{"formula": "monoclinic Pb2S3", "sg": "P2_1/c", "xc": "DFT-r2SCAN", "volume [Å³/atom]": 25.9}
{"formula": "MgRhCo2C", "sg": "P4/mmm", "case": "+2.25% biaxial strain in the (001) plane", "xc": "DFT-PBEsol", "lattice constant a [Å]": 3.834, "lattice constant c [Å]": 3.961, "density [g/cm³]": 7.333, "mean distance to the nearest neighbour [Å]": 2.088, "shortest distance from C to its first shell of neighbours [Å]": 1.917, "longest distance from C to its first shell of neighbours [Å]": 1.981}